formula	symmetry	case	functional	remark	result
HfSnS2Te2	P-3m1	(0001)-plane biaxial strain: -1%	DFT (LDA)	-	density of states within about 0.2 eV of the Fermi level 0.216 states/eV per atom
PtZn2Ge	P6_3/mmc	-	DFT (LDA)	-	density of states within about 0.2 eV of the Fermi level 0.171 states/eV per atom
CoPtNi	P3m1	+3% biaxial strain in the (11-20) plane	DFT (LDA)	-	density of states within about 0.2 eV of the Fermi level 1.251 states/eV per atom; mean Fermi velocity 3.107 10⁵ m/s; spin polarisation near the Fermi level -70.31 %; largest spin moment on one atom 1.815 μB
Hf3Ta2N5	C2/m	(001) in-plane biaxial strain of +3.6%, no out-of-plane cell relaxation	DFT-PBEsol	-	density of states within about 0.2 eV of the Fermi level 0.321 states/eV per atom; energy relative to the unstrained cell 58.42 meV/atom; mean in-plane stress, positive in tension 21.61 GPa
Mg2Y6N	Fm-3m	(001) in-plane biaxial strain of -2.4%, no out-of-plane cell relaxation	DFT-PBEsol	-	density of states within about 0.2 eV of the Fermi level 1.162 states/eV per atom; energy relative to the unstrained cell 12.38 meV/atom; mean in-plane stress, positive in tension -3.303 GPa
Ir5Mn	Pm	P = 4 GPa	DFT-PBEsol	-	density of states within about 0.2 eV of the Fermi level 1.061 states/eV per atom; spin polarisation near the Fermi level 21.03 %; largest spin moment on one atom 1.855 μB
LaAgZn2	Fm-3m	in the ZrAgZn2 lattice	N12-SX	-	density of states within about 0.2 eV of the Fermi level 0.209 states/eV per atom; mean Fermi velocity 6.753 10⁵ m/s
CoRu2Ni	P4/mmm	-	BLYP+SOC	-	density of states within about 0.2 eV of the Fermi level 1.340 states/eV per atom; largest spin moment on one atom 0.795 μB; largest orbital moment on one atom, in size 0.031 μB
ZrV2CrC4	R3m	-	DFT-r2SCAN	-	density of states within about 0.2 eV of the Fermi level 0.379 states/eV per atom; spin polarisation near the Fermi level 4.37 %; largest spin moment on one atom 2.242 μB
Mo3Ru3Ga2	R3m	-	DFT-PBEsol	doubtful: the average over energy may be far from the value at the Fermi level itself, and can even change the other way	density of states within about 0.2 eV of the Fermi level 0.506 states/eV per atom
CuO	Cmce	+1% uniaxial strain along [100], other dimensions held	DFT-PBEsol	-	density of states within about 0.2 eV of the Fermi level 0.774 states/eV per atom; energy relative to the unstrained cell 0.976 meV/atom; uniaxial stress, positive in tension 3.331 GPa
Ag7Cu	Fm-3m	-	DFT-HSE06	-	density of states within about 0.2 eV of the Fermi level 0.249 states/eV per atom
PdAg2Se	Cmcm	(001)-plane biaxial strain: -2.25%	MN15-L	-	density of states within about 0.2 eV of the Fermi level 0.106 states/eV per atom
UCo2Ge2	I4/mmm	-	DFT-HSE06	-	density of states within about 0.2 eV of the Fermi level 0.509 states/eV per atom; spin polarisation near the Fermi level -38.82 %; largest spin moment on one atom 2.011 μB
Co4Ga3Ge	P4/mmm	P = 10 GPa	DFT-HSE06	-	density of states within about 0.2 eV of the Fermi level 0.266 states/eV per atom; spin polarisation near the Fermi level -1.45 %; largest spin moment on one atom 0.954 μB
V3PdCu	I4mm	(001) in-plane biaxial strain of +3%, no out-of-plane cell relaxation	DFT-r2SCAN	-	density of states within about 0.2 eV of the Fermi level 0.846 states/eV per atom; energy relative to the unstrained cell 28.66 meV/atom; mean in-plane stress, positive in tension 11.02 GPa
Sc4Li3Zn	P4/mmm	-	DFT-r2SCAN	-	density of states within about 0.2 eV of the Fermi level 1.162 states/eV per atom
anti-CdI2-type Ta2C	-	-	AM05	-	density of states within about 0.2 eV of the Fermi level 0.245 states/eV per atom
Ti4TaCrB4	P3m1	in the Ti4TaCrC4 lattice	HISS	-	density of states within about 0.2 eV of the Fermi level 0.220 states/eV per atom; spin polarisation near the Fermi level 1.42 %; largest spin moment on one atom 2.942 μB
rock-salt ScP	Fm-3m	-	PBEsol+SOC	-	density of states within about 0.2 eV of the Fermi level 0.132 states/eV per atom
MgCdNi4Ga2	Cmmm	on the lattice of MgCdPt4Ga2	r2SCAN+rVV10	-	density of states within about 0.2 eV of the Fermi level 0.529 states/eV per atom
GeSi2C2Sn	I-4m2	-	vdW-DF-cx	-	density of states within about 0.2 eV of the Fermi level 0.173 states/eV per atom
MnCu5P	P4/mmm	-	DFT-PBEsol	-	density of states within about 0.2 eV of the Fermi level 0.487 states/eV per atom; spin polarisation near the Fermi level -22.98 %; largest spin moment on one atom 3.755 μB; magnetocrystalline anisotropy (positive for an easy axis) -0.014 meV/atom; magnetocrystalline anisotropy per volume (positive for an easy axis) -0.172 MJ/m³; orbital moment of the most magnetic element 0.007 μB
Cs2TaCl6	P-3m1	-	DFT (LDA)	-	density of states within about 0.2 eV of the Fermi level 0.945 states/eV per atom